{"formula": "tetragonal Li4 O5 U1", "sg": "I4/m", "case": "(110) slab, film 4.7 angstroms in thickness", "xc": "HSE", "CBM depth below vacuum [eV]": 2.09}
{"formula": "tetragonal P1 Te1 U1", "sg": "I4/mmm", "case": "(100) slab, film 6.0 angstroms in thickness", "xc": "SevenNet-l3i5 (machine-learned potential)", "E_surf [J/m2]": 0.80}
{"formula": "rhombohedral C1 Hf1 N1 Ta1", "sg": "R-3m", "xc": "vdW-DF2", "density of states N(E) averaged over approximately EF ± 0.2 eV [states/eV per atom]": 0.293}
{"formula": "tetragonal Bi2 Hg1 Sn2", "sg": "P4/mbm", "xc": "GGA-PBEsol", "a-axis lattice constant [Å]": 8.600, "lattice constant c [Å]": 3.953, "theoretical density [g/cm3]": 9.723, "nearest-neighbor distance averaged over all atoms [Å]": 3.220, "minimum distance between any two atoms [Å]": 3.200}